Within GGA-PBEsol, NiGa$_{2}$S$_{2}$Se$_{2}$ in C2, monoclinic is found to have a mean distance from the Ni site to its 4 nearest neighbours of 2.272 Å.